According to RPBE//rev-vdW-DF2, AlH(CH3)2* → Al(CH3)2* + H* on Al-terminated θ-CuAl2(001) with 21.9 Cu/nm² preadsorbed (1.46 nm² cell) (remark: the layer has a lower arrangement that the search missed; the barrier may be too high, as the path starts above the reactants' lowest state; the surface itself rearranges; counts from the reactant's rearranged layer; the layer is metastable; the top lies below the separated reactants or products) has a TS energy vs. gas-phase reactant of -0.63 eV and a change in apparent activation energy relative to the clean surface, both measured from the gas phase of -0.06 eV.

At the rev-vdW-DF2 level, c-[CCH(O)CCHCHCH]* → CCHCHCHCCHO* on Mo(111) (remark: not checked against measurements) shows a ΔE_r (each adsorbed species calculated separately) of -0.42 eV.

According to HSE06-D3(BJ)//r²SCAN+rVV10, the reaction Mg* + 2 F* + 2 pyridine(g) → Mg vacancy + MgF2(py)2(g) (py = pyridine) at a top Mg atom (originally bonded to 5 F) on MgF2(110) surface (1.58 nm² cell) (remark: not checked against measurements) has an energy of the overall reaction per atom removed of 3.39 eV.

At the ωB97M-V//r²SCAN+rVV10 level, a full inhibitor layer of 3-hexyne (bound by hexyne + H* → C6H11*) on amorphous HfO2 with 6.7 OH per 100 Å² of surface (1.19 nm² cell, 2.5 molecules per nm²) (remark: r2SCAN+rVV10 missed its lab check on layers' densities and losses; one patch of a glass that a learned potential made; this layer may not form) shows a mean ΔE_r per molecule of -1.74 eV and a re-adsorption reaction energy of the least strongly bound molecule of -1.69 eV.

According to transition-state theory on rev-vdW-DF2//r²SCAN+rVV10, the reaction Mo(C6H6)2 → Mo(C6H6)* + C6H6 on methylated amorphous SiO2 with 2.8 Si-CH3/nm² and 1.4 OH/nm² (model of SiOCH) (1.45 nm² cell, gas at 10 Pa) (remark: this method missed its lab check on sticking probabilities; a lower path may exist; an upper limit; from a constrained structure, not a true saddle; one patch of a glass that a learned potential made; the slab may have a lower form; with estimated vibrations) has a common logarithm of the forward reaction rate coefficient (per second, from the adsorbed state) at 250 °C of -1.2.

At the DFT-r2SCAN level, As-site-doped GaAs (F-43m) with 6.9×10²⁰ N atoms per cm³ (3.12% of that sublattice) (periodic array of neutral dopants, at the undoped r2SCAN lattice, no spin-orbit coupling) (remark: not checked against measurements) shows a position of the L conduction-band minimum relative to E_c before doping of 0.409 eV and a doping shift ΔE_L − ΔE_c of the CB valley at L relative to the band edge of 0.541 eV.

At the DFT-HSE06 level, substitutional iridium (IrSi) in c-silicon (charge 0, spin 1/2, about C3v symmetry, nucleus: Si with 4 Si at 2.36 Å, 7.79 Å from the atom with the most spin, mean of 3 alike) (remark: rough, as it's sensitive to the k-mesh; the isotropic part lacks core polarization) shows an eigenvalue of A(²⁹Si) closest to zero of -2.45 MHz, an intermediate-magnitude principal value of the ²⁹Si hyperfine tensor of -2.64 MHz and a largest-magnitude principal component of A(²⁹Si) of -5.48 MHz.

At the r²SCAN+rVV10//rev-vdW-DF2 level, Al–I bond cleavage in Al(N(CH3)2)I* to give Al(N(CH3)2)* + I* on Al-terminated γ-TiAl(110) (remark: this method puts whole depositions too far uphill; the slab's lower magnetic state isn't used) shows a ΔE_r (each adsorbed species calculated separately) of 0.83 eV.

At the PBEsol on r²SCAN geometries level, the halfway point of 1/6[11-2] slip on the (111) plane in random fcc Ir0.5Pt0.5 (without segregation) (remark: not checked against measurements) shows a generalized stacking fault energy (GSFE) of 443 mJ/m².

According to ωB97M-V//ωB97X-D3(BJ), the formation of MoO(SiCl2F)F3 from MoOF4 and SiCl2 via gas-phase insertion (remark: this method missed its lab check on transition metals' reaction enthalpies) has a molar reaction enthalpy Δ_rH at T = 298 K of -176.4 kJ mol⁻¹, a ΔG_rxn (100 °C, 1 bar) of -118.4 kJ mol⁻¹, a ΔG_rxn (200 °C, 1 bar) of -102.0 kJ mol⁻¹, a ΔG_rxn (300 °C, 1 bar) of -85.7 kJ mol⁻¹ and a ΔG_rxn (400 °C, 1 bar) of -69.4 kJ mol⁻¹.

According to DFT (LDA), a 4-layer stack of InSe in AbbA BccB AbbA BccB stacking (sites lettered from the bottom, anions in capitals) (remark: not checked against measurements) has a vdW gap d_vdW between layers 1 and 2 from the bottom (atomic plane to atomic plane) of 2.866 Å, a vdW gap d_vdW between layers 2 and 3 from the bottom (atomic plane to atomic plane) of 2.867 Å and a vdW gap d_vdW between layers 3 and 4 from the bottom (atomic plane to atomic plane) of 2.868 Å.

At the rev-vdW-DF2 on r²SCAN+rVV10 geometries level, one H2O molecule in H-free amorphous silicon oxycarbide with 9 at.% C (Si42C10O64 model) (remark: not checked against measurements; the glass is a bond-switching model; for the intact gas, which may also react with the glass; in some cells the gas only turns or shifts at the saddle, or the top is approximate, as no saddle converged) shows a median permeation activation energy E_P (5 cells, maximum along the most favorable pathway through the glass, measured from the free gas) of 0.15 eV and a diffusion energy barrier ΔE_diff (top of the easiest pathway through the glass, with the lowest-energy site as zero), median value for 5 cells of 0.91 eV.

According to transition-state theory on r²SCAN+rVV10, the reaction O-H* + Mo(NMe2)4 → O-Mo(NMe2)3* + HNMe2 (Mo(NMe2)4 = tetrakis(dimethylamido)molybdenum) at a full inhibitor layer of (dimethylamino)trimethylsilane (bound by SiMe3(NMe2) + H* → SiC3H9* + C2H7N; 2.7 per nm²) on amorphous Al2O3 with 7.2 OH per 100 Å² of surface (1.11 nm² cell, gas at 10 Pa) (remark: not checked against measurements; one patch of a glass that a learned potential made; the slab has a lower form; with estimated vibrations) has a log10 of the forward prefactor in s⁻¹ at 250 °C, with the adsorbed state as the initial state of 9.4 and a common logarithm of the forward reaction rate coefficient (per second, from the adsorbed state) at 250 °C of -12.0.

According to DFT-HSE06, Sr on Ti's site in rutile TiO2 (P42/mnm) (with the pure elements as reservoirs) (remark: a hybrid suits this metal reservoir poorly; not checked against measurements) has a formation energy with the Fermi level at midgap of 5.10 eV, a q minimizing the formation energy E_f(q) at E_F = E_g/2 above the VBM of -2 e, a formation energy E_f of the defect with charge 0 for a Fermi level at the top of the valence band of 7.74 eV, a formation energy E_f of the defect with charge -1 for a Fermi level at the top of the valence band of 7.99 eV and a formation energy E_f of the defect with charge -2 for a Fermi level at the top of the valence band of 8.51 eV.

At the DFT-r2SCAN level, the Si-terminated fluorite NiSi2(111) / 7 atomic planes of Ti-terminated rock-salt TiN(111) / Si-terminated fluorite NiSi2(111) junction (listed from the bottom up, matched at 7:12:7 surface cells, strained by up to 1.9%, each crystal's close-packed rows turned from the last one's by 11° then 11°, the two leads twinned) (remark: this method missed its lab check; an idealized interface) shows a work of adhesion of the top NiSi2 on TiN of 3.31 J m-2.

According to DLPNO-CCSD(T)/CBS//B3LYP-D4 plus ωB97M-V/SMD solvation, the aqueous reaction B(NH2)2(NHB(OH)2) + H2O → B(NH2)3 + B(OH)3 (undissociated molecules at 1 mol/L in pure water, no explicit solvent) (remark: checked against only a few measurements) has a free energy of reaction ΔG_r (T = 25 °C) of -33.6 kJ mol⁻¹.

At the PBEsol ΔSCF on r²SCAN+rVV10 geometries level, a surface O atom (bonded to H and Zr, and to Hf of the adsorbate; 0.9 Å above the adsorbate-free surface's top heavy atom) beside intact adsorbed HfCl4 on hydroxylated (-111) surface of monoclinic ZrO2 with 4.5 bridging OH groups per nm² (coverage 0.75 per nm²) (remark: its lab check passed, but had no case like this; a bond of the surface opens) shows an O 1s binding energy (referenced to the vacuum level of the adsorbate-free surface, calibrated to one measured line) of 536.59 eV and a XPS chemical shift of O 1s from the substrate component of 1.76 eV.

According to optB88-vdW//r²SCAN+rVV10, the reaction O-H* + MoCl5 → O-MoCl4* + HCl on a-WO3 with 4.1 OH/nm² (W native oxide model) (1.46 nm² cell) (remark: r2SCAN+rVV10 missed its lab check on barriers; a lower path may exist; one patch of a glass that a learned potential made) has an activation energy from the adsorbed state of 1.07 eV and an apparent barrier (transition state vs. separated reactants) of -0.38 eV.

At the RPBE//r²SCAN+rVV10 level, the reaction N-H* + SiMe3(NC4H8) → N-SiMe3* + pyrrolidine (first ligand exchange) on β-Si3N4(0001) surface with 6.0 NH2/nm² and 6.0 NH/nm² (1.50 nm² cell) (remark: r2SCAN+rVV10 missed its lab check on barriers) shows an activation barrier relative to the adsorbed state of 2.13 eV, an apparent activation energy (TS relative to the separated reactants) of 2.49 eV, an activation energy of the reverse reaction starting from the adsorbed products of 2.05 eV and an overall kinetic barrier for reaction and desorption (largest cumulative climb between any state and a later one) of 2.58 eV.

At the r²SCAN ΔSCF on r²SCAN+rVV10 geometries level, a surface Ru atom (bonded to 6 Al and 4 Ru, and to I of the adsorbate; 0.1 Å above the adsorbate-free surface's top heavy atom; one of 6 alike) beside intact adsorbed HfI4 on bare RuAl(110) surface (coverage 1.00 per nm²) (remark: its lab check passed, but had no case like this; partly dissociated, with a bond stretched by over 18%; its calibration, in a metal, may not carry over) shows a Ru 3d5/2 core-level binding energy (CLBE, Fermi-level reference, aligned to one measured peak) of 278.55 eV.

At the DFT (LDA) level, the SnS-type GeSe monolayer (at +2% biaxial strain, in a form with the polar displacement turned along the zigzag axis, on the polar form's lattice) (remark: not checked against measurements) shows an energy measured from that of the polar phase of 31.99 meV per 4-atom cell.

According to ωB97M-V//r²SCAN+rVV10, clean amorphous InGaZnO4 with adsorbed Si2H6 (coverage 0.86 per nm², intact) (remark: not checked against measurements; one small patch, and a learned potential made the glass; at best metastable, as a reacted form is lower in r2SCAN+rVV10) has an adsorption energy, negative when adsorption is favourable of -0.98 eV.

According to ωB97X-D3(BJ), SiBr4 + BH3 → SiHBr3 + BH2Br (gas-phase ligand exchange) has a first reactant's reacting Si–Br bond length of 2.18 Å, a MBO of the reacting Si–Br bond in reactant 1 of 1.26, a net charge on the Si atom in reactant 1 by Hirshfeld partitioning of 0.25 e, a B–H bond length (reacting bond, second reactant) of 1.20 Å, a Mayer bond order of the second reactant's reacting boron–hydrogen bond of 0.98 and a q(B) (Hirshfeld, second reactant) of 0.18 e.

At the r²SCAN with spin–orbit coupling level, Ti3Rh2In3 (P-62m, No. 189) (r2SCAN structure) shows an average Fermi velocity of 3.29 ×10⁵ m/s.

According to LAK on r²SCAN geometries, heavily Bi-doped 4H-SiC (P6_3mc) with 6.25% substitution on the Si sublattice (3.0×10²¹ cm⁻³) (periodic array of neutral dopants, site beside 4 C (quasi-cubic), at the undoped r2SCAN lattice, site symmetry 3m, no spin-orbit coupling) (remark: not checked against measurements; another form is close in energy, and other methods may prefer it; its carriers are neither clearly free nor bound) has a doping-induced valence band edge shift (aligned at the host cores) of 0.000 eV, an unfolded spectral weight of the valence band maximum of 82 % and a Bi-projected weight of the valence-band edge of 8.2 %.

At the PBEsol ΔSCF on r²SCAN+rVV10 geometries level, a surface Ru atom (bonded to 9 Ru, and to N of the adsorbate; level with the adsorbate-free surface's top heavy atom; one of 2 alike) beside the adsorbed product of the step NMe2* → MeN=CH2* + H* (earlier: NMe2 is adsorbed alone) on bare Ru(0001) surface (coverage 0.99 per nm²) (remark: its lab check passed, but had no case like this; the product may have lower forms) shows a Ru 3d5/2 core-level binding energy (CLBE, Fermi-level reference, aligned to one measured peak) of 279.84 eV and a XPS chemical shift of Ru 3d5/2 from the substrate component of -0.15 eV.

According to scalar-relativistic r²SCAN, an isolated pair of neutral Co and Sn atoms (lowest electronic state found) has an energy separation of the two lowest-lying electronic configurations found at an internuclear distance of 0.45 Å of 0.74 eV, an energy separation of the two lowest-lying electronic configurations found at an internuclear distance of 0.5 Å of 0.20 eV, an energy separation of the two lowest-lying electronic configurations found at an internuclear distance of 0.6 Å of 0.44 eV, an energy separation of the two lowest-lying electronic configurations found at an internuclear distance of 0.7 Å of 0.26 eV, an energy separation of the two lowest-lying electronic configurations found at an internuclear distance of 0.9 Å of 0.25 eV and an energy separation of the two lowest-lying electronic configurations found at an internuclear distance of 1 Å of 0.67 eV.

At the ωB97M-V/SMD//B3LYP-D4 level, the breaking in water of the silicon–oxygen bond of Si(OH)3-OSiH3, a cluster mimicking SiO2, by NH2OH binding through its own oxygen (3 further explicit waters, etchant at 1 mol/L, associative path) (remark: this method missed its lab check) shows a gas-phase electronic energy component of the Gibbs free energy of activation at 25 °C of -10.7 kJ mol⁻¹, an implicit-solvent correction to the activation free energy at 25 °C of 26.8 kJ mol⁻¹, a vibrational zero-point term in the activation Gibbs energy at T = 25 °C of 12.2 kJ mol⁻¹, a thermal contribution to the activation enthalpy (excluding zero-point energy) at 25 °C of -4.1 kJ mol⁻¹ and a contribution of the entropy of activation to ΔG‡ at 25 °C (−TΔS‡) of 62.6 kJ mol⁻¹.

At the DFT-PBEsol level, an isolated Mo atom adsorbed at the B-type ledge of Al(111) (triangular microfacet geometry) (remark: the same calculation in r2SCAN+rVV10 missed its lab check on barriers; the adatom is metastable, as it's lower once it enters or rearranges the surface; it may sink or react before it hops; functionals disagree on its spin) shows a migration barrier on the upper terrace, by hopping of 0.244 eV and a diffusion barrier for hopping along the lower step edge of 0.248 eV.

According to DFT-PBEsol, the perovskite phase of KTaO3 ((001) film at -1% biaxial strain, space group P4mm, pseudocubic axes a ≤ b) (remark: not checked against measurements) has a unit-cell dimension a of 3.947 Å, a unit-cell dimension b of 3.947 Å, a cell parameter along the c axis of 4.013 Å, a V per formula unit of 62.51 Å³ and a ⟨B–X–B⟩ angle (B = octahedral cation, X = bridging anion) of 177.3 deg.

According to scalar-relativistic PBE0, a two-atom system of uncharged Ga and Y in free space (lowest electronic state found, head-on collision, by centre-of-mass energy) (remark: not checked against measurements) has a closest-approach distance at 1 eV of 2.082 Å, a closest-approach distance at 3 eV of 1.921 Å, a closest-approach distance at 10 eV of 1.650 Å, a closest-approach distance at 30 eV of 1.375 Å, a closest-approach distance at 100 eV of 1.080 Å and a closest-approach distance at 300 eV of 0.829 Å.

At the ωB97M-V/C-PCM//B3LYP-D4 level, OH⁻ attack on the H-rich nitride or polysilazane model cluster SiH2(NH2)-NHSiH3 in water with rupture of the Si–N bond (3 further explicit waters, etchant at 1 mol/L, associative path) (remark: this method missed its lab check) shows a complexation free energy at 25 °C (reactant complex minus separated reactants) of 36.4 kJ mol⁻¹, a first transition-state free energy with respect to infinitely separated reactants (silicon–oxygen bond formation and hydrogen transfer, 25 °C) of 47.1 kJ mol⁻¹, a Gibbs free energy change for forming the intermediate adduct from the separated reactants at 25 °C of 9.4 kJ mol⁻¹, a relative Gibbs energy of TS2 at 25 °C (Si-N cleavage and 2 H transfers, separated reactants set to zero) of 46.3 kJ mol⁻¹ and a ΔG of the product complex vs. separated reactants (25 °C) of -24.7 kJ mol⁻¹.